formula	case	functional	remark	¹¹⁵In quadrupolar coupling constant C_Q [MHz]
amorphous InGaZnO4	In atom (bonded to 5 O; 3.30 Å from the defect) at an O vacancy holding one H (charge +1; as H on metal; the missing O was bonded to 1 Ga and 2 Zn; nearest metals Zn at 1.9 Å, Zn at 2.1 Å, Ga at 2.1 Å, Zn at 2.8 Å and In at 3.3 Å)	HSE06 on r2SCAN geometries	such values missed their lab check, which had only other elements; a learned potential made the glass; includes a lasting rearrangement of the glass	-242